Computed values

Crystal, Case, Theory, Remark, Result
5-atom Mn cluster on TiN(111) terminated by a complete O layer at the positions of the next N layer, most stable isomer not lying flat on the surface, r2SCAN+rVV10, an idealized termination, "d_min(Mn-Mn) in the cluster 2.62 Å; closest contact with a surface O atom 2.04 Å; qB(cluster) 3.63 e; μ_spin(cluster), Hirshfeld 5.2 Bohr magnetons; E_adh (vs. isolated cluster at its as-adsorbed geometry, positive if bound) 8.34 eV"
"3-atom Mn cluster on CH3-terminated Si(111), with one CH3 per top-layer Si atom", energetically preferred flat adsorption geometry, r2SCAN+rVV10, may include a change of the surface itself, "d_min(Mn-Mn) in the cluster 2.77 Å; closest contact with a surface H atom 2.82 Å; qB(cluster) 0.11 e; μ_spin(cluster), Hirshfeld 14.7 Bohr magnetons; E_adh (vs. isolated cluster at its as-adsorbed geometry, positive if bound) 0.47 eV"
cluster of 3 Mn atoms on adsorbate-free tetragonal W2N(001) isostructural with β-Mo2N, "energetically lowest form found, including reactive binding to the surface", GGA-PBEsol, "it reacts with the surface, and a lower structure may well be missing; the surface is metastable, as it has a lower form", "d_min(Mn-Mn) in the cluster 2.56 Å; closest contact with a surface N atom 1.81 Å; qB(cluster) 0.48 e; μ_spin(cluster), Hirshfeld 0.9 Bohr magnetons; E_adh (vs. isolated cluster at its as-adsorbed geometry, positive if bound) 11.55 eV"